AgCu₂F₅ (silver copper fluoride) (P2₁/m) was studied in r2SCAN+U, where its average Bader charge of Ag equals 0.82 e, its average Bader charge of Cu equals 1.42 e and its average Bader charge of F equals -0.73 e. Within DFT-r2SCAN, Na₄TlCe₃S₈ (sodium thallium cerium sulfide) (R3̄m) is found to have an average Bader charge of Na of 0.87 e, an average Bader charge of Tl of 0.81 e, an average Bader charge of Ce of 1.93 e and an average Bader charge of S of -1.26 e. Dy3CuGeSe7 (P63) was studied in DFT-r2SCAN, where its average Bader charge of Dy equals 1.90 e, its average Bader charge of Cu equals 0.27 e, its average Bader charge of Ge equals 1.03 e and its average Bader charge of Se equals -1.00 e. Within DFT-r2SCAN, Bi₄Cu₃V₂O₁₄ (bismuth copper vanadium oxide) (P1̄) is found to have an average Bader charge of Bi of 2.00 e, an average Bader charge of Cu of 1.19 e, an average Bader charge of V of 2.23 e and an average Bader charge of O of -1.14 e. Ca₄Sr₂As₃F₂ (I4/mmm) was studied in DFT-r2SCAN, where its average Bader charge of Sr equals 1.42 e, its average Bader charge of Ca equals 1.39 e, its average Bader charge of As equals -2.20 e and its average Bader charge of F equals -0.91 e. Cu2Au6Zn (C2/m) was studied in DFT-r2SCAN, where its average Bader charge of Cu equals 0.38 e, its average Bader charge of Au equals -0.24 e and its average Bader charge of Zn equals 0.66 e. Within DFT-r2SCAN, Ba₃Tm₂ReO₉ (barium thulium rhenium oxide) (P3̄m1) is found to have an average Bader charge of Ba of 1.58 e, an average Bader charge of Tm of 2.14 e, an average Bader charge of Re of 2.85 e and an average Bader charge of O of -1.32 e. Within r2SCAN+rVV10, Rb₂MnCrS₄ (rubidium manganese chromium sulfide) (Fddd) is found to have an average Bader charge of Rb of 0.83 e, an average Bader charge of Mn of 1.15 e, an average Bader charge of Cr of 1.32 e and an average Bader charge of S of -1.03 e. the Ca-Y-Pt compound CaY₃Pt₄ (Pm) was studied in DFT-r2SCAN, where its average Bader charge of Ca equals 1.37 e, its average Bader charge of Y equals 1.75 e and its average Bader charge of Pt equals -1.66 e. Within DFT-r2SCAN, Ba₄Ce₃O₁₀ (barium cerium oxide) (I4/mmm) is found to have an average Bader charge of Ba of 1.58 e, an average Bader charge of Ce of 2.30 e and an average Bader charge of O of -1.32 e. NaCuRhCl₆ (sodium copper rhodium chloride) (C2/c) was studied in r2SCAN+U, where its average Bader charge of Na equals 0.89 e, its average Bader charge of Cu equals 1.05 e, its average Bader charge of Rh equals 1.05 e and its average Bader charge of Cl equals -0.50 e. BaSiO₃ (R3̄m) was studied in DFT-r2SCAN, where its average Bader charge of Ba equals 1.61 e, its average Bader charge of Si equals 3.28 e and its average Bader charge of O equals -1.63 e. Within DFT-r2SCAN, the W-Rh-Ir compound W₅RhIr₄ (P4/mmm) is found to have an average Bader charge of W of 0.87 e, an average Bader charge of Rh of -0.71 e and an average Bader charge of Ir of -0.91 e. Sr₆CuSb₂ (strontium copper antimonide) (P6̄2m) was studied in r2SCAN+rVV10, where its average Bader charge of Sr equals 1.20 e, its average Bader charge of Cu equals -2.81 e and its average Bader charge of Sb equals -2.19 e. YAgAuSi₂ (yttrium silver gold silicide) (I4̄m2) was studied in DFT-r2SCAN, where its average Bader charge of Y equals 1.75 e, its average Bader charge of Ag equals -0.31 e, its average Bader charge of Au equals -1.01 e and its average Bader charge of Si equals -0.21 e. the Hf-Ti-Zn compound HfTi₂Zn₉ (R3̄m) was studied in DFT-r2SCAN, where its average Bader charge of Hf equals 1.41 e, its average Bader charge of Ti equals 1.16 e and its average Bader charge of Zn equals -0.41 e.